compound, space group, case, method, remark, result
Ti adatom on free-standing 1H-MoTe2 monolayer with a Mo monovacancy, -, "where it lands, in a periodic sheet of 62 atoms", r2SCAN+rVV10, -, highest filled level relative to the vacuum (on the atom's side) -4.44 eV; lowest empty level relative to the vacuum (on the atom's side) -3.99 eV
gas-phase dissociative ionization e⁻ + InMe2(hfac) → InMe(hfac)⁺ + CH3 + 2 e⁻, -, hfac: hexafluoroacetylacetonato, B2GP-PLYP-D3(BJ)//ωB97X-D3(BJ), not checked against measurements, thermochemical threshold energy at 0 K 9.43 eV
orthorhombic rhodium silicide, "Pnma, orthorhombic", B_Si, r2SCAN meta-GGA, not checked against measurements, "formation energy relative to that of B's most stable site (extreme Rh-rich limit, where a native defect costs no energy) 0.00 eV; formation energy relative to that of B's most stable site (extreme Si-rich limit, where a native defect costs no energy) 1.34 eV; formation energy relative to that of B's most stable site (chemical potentials midway between their two extremes) 0.00 eV"
wurtzite ZnO, P63mc, "Ga on Zn's site next to a vacancy of Zn, charge +1, spin 1, about Cs symmetry, nucleus: O with 3 Zn at 2.00 to 2.01 Å, with the most spin, mean of 2 alike", r2SCAN on HSE06 geometries, in a test radical the isotropic part was over 25% off the all-electron value, isotropic ¹⁷O hyperfine coupling a -35.6 MHz; axial ¹⁷O hyperfine coupling b (A∥ = a + 2b) -42.4 MHz
decomposition of adsorbed CH2OH to adsorbed CH2 and adsorbed OH on Al/Ir-terminated IrAl(110), -, -, rev-vdW-DF2, not checked against measurements, reaction energy (each species adsorbed separately) -0.31 eV
reaction Ru(chd)(CO)3* + O* → Ru(CO)3* + cyclo[CH(O)CH2CH2CHCHCH]* on Ru(0001) precovered with 5.0 O per nm², -, "1.59 nm² cell, chd: 1,3-cyclohexadiene", rev-vdW-DF2, "this method missed its lab check on clean surfaces' barriers; the layer rearranges into a higher form than its reference, and a lower one may exist; only an estimate, as no saddle converged", activation barrier from the separately adsorbed reactants 2.79 eV
"EtI adsorbed on dried amorphous SiO2, with strained, exposed Si and 1.4 free OH per nm²", -, "coverage 0.69 per nm², intact", RPBE-D3//r2SCAN+rVV10, "the same calculation in r2SCAN+rVV10 missed its lab check; one small patch, and a learned potential made the glass; the surface is metastable, as it has a lower form", adsorption energy (negative if bound) -0.62 eV
an O vacancy with added 2 H near the interface of amorphous SiO2 on amorphous InGaZnO4, -, 3.3 Å into the amorphous InGaZnO4 from interface 1, r2SCAN meta-GGA, one site in one model; includes a wider rearrangement of the stack; a lower structure may be missing; the passivant doesn't stay bonded at the defect; an unsure charge correction; not checked against measurements, passivation reaction energy (negative if exothermic) exchanging atoms with H2 molecules (Fermi level at mid-gap of amorphous InGaZnO4) -2.46 eV
"(P_Se–V_Se) pair, both in one Se plane, in free-standing trigonal-prismatic (2H) monolayer WSe2", -, -, r2SCAN+rVV10, not checked against measurements, binding energy (positive if they attract) (between neutral defects) 0.11 eV
originally bare TiN(100) in which 1.4 N per nm² were replaced by 3 F apiece, -, 0.71 nm² cell, r2SCAN+rVV10, -, number of broken back bonds in the cell 0.0
the reaction NbI4* → NbI3* + I* on Si-terminated NbSi2(10-12), -, -, RPBE//rev-vdW-DF2, the surface itself rearranges, activation barrier from the adsorbed reactant 0.19 eV
initially clean MgO(100) with 5.7 adsorbed HF molecules per nm², -, 1.41 nm² cell, r2SCAN+rVV10, "a rebuilt layer, which a real surface needn't reach; from a provisional projection", mean ICOHP of the intact back bonds to Mg before the modification (lifted surface O bonded to 1 H of the added atoms) -1.41 eV; mean ICOHP of the intact back bonds to Mg after the modification (lifted surface O bonded to 1 H of the added atoms) -1.51 eV
Al in place of one Si atom 0.4 Å below the Si-terminated ZrSi2(021) surface, -, axes c < a < b, rev-vdW-DF2, -, height of Al above the clean surface's top atoms -0.33 Å; displacement of Al from the lattice site 0.10 Å; distance from Al to the nearest Si 2.59 Å; distance from Al to the nearest Zr 2.88 Å; Bader charge of Al 0.34 e; largest displacement of a host atom 0.07 Å
C, Fd-3m, "Mo on C's site, with the pure elements as reservoirs", rev-vdW-DF2 with HSE06 band edges, not converged with the cell's size; not checked against measurements, formation energy with Fermi level in mid gap 12.43 eV; most stable charge with Fermi level in mid gap 0.00 e
the reaction Mo(EtCp)* → Mo(cyclo[C(CH2CH2)CHCHCHCH])* + H* on Mo(110), -, -, optB88-vdW//rev-vdW-DF2, this method puts whole depositions too far uphill, reaction energy (each species adsorbed separately) -0.29 eV
hydroxylated (-111) surface of monoclinic HfO2 with 2.3 terminal and 2.3 bridging OH groups per nm², -, "C atom (in C8H8O2Ru; bonded to O and Ru; one of 2 alike) of the adsorbed product of the step Ru(chd)(CO)3 → Ru(chd)(CO)2* + CO (chd = 1,3-cyclohexadiene), coverage 0.76 per nm²", r2SCAN on r2SCAN+rVV10 geometries, the product may have lower forms, "Bader charge of C (ground state) 0.95 e; Bader charge of C (with the core hole, counting its charge) 0.38 e; adsorbate's gain of Bader electrons with the core hole (which overstates the charge transfer) 0.15; range of the initial-state C 1s shifts over the like atoms (highest less lowest) 0.22 eV"
cation-codoped polar orthorhombic Hf0.5Zr0.5O2 containing In (6.25% of cation sites) and Ta (6.25% of cation sites), -, "stress-free, one quasi-random Hf14Zr14In2Ta2O64 cell, uniform polarization reversal with the polar and spacer layers swapping roles", r2SCAN meta-GGA, the same calculation in r2SCAN+rVV10 missed its lab check; another path to the same state is lower; real films switch at far lower fields, intrinsic coercive field from the path's steepest slope (forward) 13.9 MV/cm; intrinsic coercive field from the path's steepest slope (backward) 11.4 MV/cm
clean NiSi(010) slab (Miller indices referred to the Pnma cell with b shortest), -, "Cl atom (bonded to Mo, and to Si of the surface; one of 2 alike) of intact adsorbed MoOCl4, coverage 0.89 per nm²", r2SCAN on r2SCAN+rVV10 geometries, "the thin slab distorts; the surface is metastable, as it has a lower form; at best metastable, as a reacted form is lower", "Bader charge of Cl (ground state) -0.70 e; Bader charge of Cl (with the core hole, counting its charge) -0.07 e; adsorbate's gain of Bader electrons with the core hole (which overstates the charge transfer) 0.57; range of the initial-state Cl 2p3/2 shifts over the like atoms (highest less lowest) 0.17 eV"
the reaction cyclo[CCH2CHCHCHCH2CH2CH]* → cyclo[CCHCH2CH2CHCHCHCH]* + H* on Si-terminated IrSi(011) (axes b < a < c), -, -, optB88-vdW//rev-vdW-DF2, not checked against measurements, reaction energy (each species adsorbed separately) 0.19 eV
orthorhombic disilicon dinitride oxide, "Cmc2_1, orthorhombic", La_Si, r2SCAN with HSE06 band edges, the carriers may be the host's own; less sure for a partly filled d or f shell; a charge may not be stable; the host's gap may be too narrow; this method missed its lab check, transition level above valence band (-1/-2) 6.21 eV; transition level below conduction band (-1/-2) 0.40 eV
free pair of neutral argon and yttrium atoms, -, lowest electronic state found, scalar-relativistic r2SCAN, -, energy of the next electron configuration found above the lowest (1.5 Å apart) 0.41 eV; energy of the next electron configuration found above the lowest (1.6 Å apart) 0.32 eV; energy of the next electron configuration found above the lowest (1.8 Å apart) 0.19 eV; energy of the next electron configuration found above the lowest (2 Å apart) 0.08 eV; energy of the next electron configuration found above the lowest (2.2 Å apart) 0.01 eV; energy of the next electron configuration found above the lowest (2.4 Å apart) 0.09 eV
polar-oriented GaN with SiO2 overlayers, -, Ga atom (bonded to 1 H at 1.78 Å and 4 N at 1.98 to 2.02 Å; bonded to the added H; 4.0 Å into the GaN from the interface at the N face (000-1) of GaN) at interstitial H (charge -1; 4.6 Å into the GaN from the interface at the N face (000-1) of GaN) in a stack, HSE06 ΔSCF, atoms' shifts narrowly missed their lab check; one small model of the interface, core-level Ga 2p binding-energy shift (relative to the mean line inside the GaN without the defect) -0.60 eV
rutile TiO2 supercell (8 formula units) with 1 Ce substituting for Ti, -, "stress-free, space group Cm, the ideal rutile cell's axes a ≤ b", DFT (PBEsol), the same calculation in PBEsol on the r2SCAN+rVV10 structure missed its lab check, optical permittivity along a 6.45; optical permittivity along b 6.45; optical permittivity along c 7.95
zinc-blende InP, F-43m, "Au on In's site, neutral, 2 unpaired electrons", HSE06 (partly with r2SCAN force constants) + T-matrix and Boltzmann transport, "the same calculation in r2SCAN missed its lab check; leaves out scattering by the defect's spin or reorientation; rough, as it's largely extrapolated to long waves; from a small supercell, whose images affect the defect strongly", lattice thermal conductivity at 300 K (1e21 defects/cm³) 2.73 W/(m K)